## a-Si₃N₄ slab terminated by NH₂ (4.3 nm⁻²) and NH (4.3 nm⁻²), HfCl4 adsorbed on a full inhibitor layer of pinacolborane (bound by HBpin + H* → BC6H12O2* + H2; 1.7 per nm²), less one molecule per cell,, lateral cell area: 1.16 nm²
transition-state theory on rev-vdW-DF2//r2SCAN+rVV10 results
remark: not checked against measurements; one patch of a glass that a learned potential made; the slab has a lower form; with estimated vibrations
Arrhenius activation energy of molecular desorption (250 °C): 1.80 eV
log10 of the rate constant of molecular desorption in s⁻¹ (150 °C): -2.3
log10 of the rate constant of molecular desorption in s⁻¹ (250 °C): 1.8
log10 of the rate constant of molecular desorption in s⁻¹ (350 °C): 4.6

## bare Cu(111) slab, tricarbonyl(trimethylenemethane)ruthenium adsorbed on a full inhibitor layer of butyl(dimethylamino)dimethylsilane (bound by SiMe2(nBu)(NMe2) → SiC8H20N* + ½ H2; 1.3 per nm²), less one molecule per cell,, lateral cell area: 1.48 nm²
transition-state theory on rev-vdW-DF2//r2SCAN+rVV10 results
remark: not checked against measurements; with estimated vibrations
Arrhenius activation energy of molecular desorption (250 °C): 0.58 eV
log10 of the rate constant of molecular desorption in s⁻¹ (150 °C): 11.1
log10 of the rate constant of molecular desorption in s⁻¹ (250 °C): 12.5

## amorphous HfO2 with 6.7 OH per nm², GaCl3 adsorbed on a full inhibitor layer of (dimethylamino)trimethylsilane (bound by SiMe3(NMe2) + H* → SiC3H9* + C2H7N; 2.5 per nm²), 1.19 nm² cell
transition-state theory on rev-vdW-DF2//r2SCAN+rVV10 results
remark: not checked against measurements; one patch of a glass that a learned potential made; with estimated vibrations
Arrhenius activation energy of molecular desorption (250 °C): 1.49 eV
log10 of the rate constant of molecular desorption in s⁻¹ (150 °C): 0.4
log10 of the rate constant of molecular desorption in s⁻¹ (250 °C): 3.8
log10 of the rate constant of molecular desorption in s⁻¹ (350 °C): 6.1

## bare W(110), H2O adsorbed on a full inhibitor layer of aniline (bound by aniline → C6H6N* + ½ H2; 2.7 per nm²), 1.48 nm² cell
transition-state theory on r2SCAN+rVV10 results
remark: this method missed its lab check on layers' densities and losses
Arrhenius activation energy of molecular desorption (250 °C): 0.32 eV
log10 of the prefactor of molecular desorption in s⁻¹ (250 °C): 15.2
log10 of the rate constant of molecular desorption in s⁻¹ (150 °C): 11.4
log10 of the rate constant of molecular desorption in s⁻¹ (250 °C): 12.1
log10 of the rate constant of molecular desorption in s⁻¹ (350 °C): 12.6
log10 of the rate constant of molecular desorption in s⁻¹ (450 °C): 12.9